First-principles data

B substituting for Si at the coincidence interface of Si-terminated NiSi2(111) with Ti-terminated TiN(111), one solute atom per 0.88 nm², matched at 7:12 surface cells, rotated by 10.9°, TiN strained by -2.8% and -2.8% | r2SCAN meta-GGA (remark: not checked against measurements; an idealized interface, with no sites tried inside the TiN; the conductor would break within itself first) | ΔE_FS of a substitutional solute, bulk NiSi2 site to NiSi2 fracture surface (negative if bound) -0.26 eV